First-principles data

## PtSnTiS$_6$ (P3m1), on the lattice of TiSnPtSe6
r2SCAN+D3(BJ) results
calculated VBM–CBM gap: 0.49 eV

## InMg$_9$Si$_2$ (P4/mmm)
SG4 results
calculated VBM–CBM gap: 0.00 eV

## ZnSnSe$_2$ (R3m), at 1 GPa
HSE06+D3(BJ) results
calculated VBM–CBM gap: 0.69 eV

## BiCd$_2$NaKAs (Imm2)
HSE results
calculated VBM–CBM gap: 0.19 eV

## Sc$_2$Te (I4/mmm), +3% biaxial strain in the (001) plane
r2SCAN+SOC results
calculated VBM–CBM gap: 0.00 eV

## GeSi$_3$ (R-3), +1% uniaxial strain along [0001], other dimensions held
optB86b-vdW results
calculated VBM–CBM gap: 0.00 eV

## Ta2CoAl3 (R-3m), +0.5% uniaxial strain along [11-20]
HSE results
calculated VBM–CBM gap: 0.00 eV

## Al$_3$In$_2$P$_3$As$_2$ (R3m), on the lattice of In2Ga3P3As2
HSE results
calculated VBM–CBM gap: 1.54 eV

## SnCu$_2$BeTe$_4$ (I-4), -2.4% uniaxial strain along [100]
PBEsol+D3(BJ) results
calculated VBM–CBM gap: 0.00 eV

## Zn$_3$Hg$_3$Mg$_2$S$_8$ (P3m1)
HSE results
calculated VBM–CBM gap: 1.44 eV

## GeO (Pmn2$_1$)
TASK results
calculated VBM–CBM gap: 2.16 eV

## AlCaSiN$_3$ (P2$_1$)
evGW0@r2SCAN results
calculated VBM–CBM gap: 5.56 eV
experiment: AlCaSiN3 (orthorhombic, Cmc21): band gap = 4.91 eV

## MnZr$_3$O (Pm-3m), -1% uniaxial strain along [110]
r²SCAN results
calculated VBM–CBM gap: 0.00 eV

## La$_4$N$_2$S$_3$ (C2/c)
r2SCAN+SOC results
calculated VBM–CBM gap: 2.01 eV

## GaHf$_3$N$_2$ (Immm)
HSE results
calculated VBM–CBM gap: 0.00 eV

## Ni$_3$BaO$_4$ (Cmmm)
PBEsol+SOC results
calculated VBM–CBM gap: 0.00 eV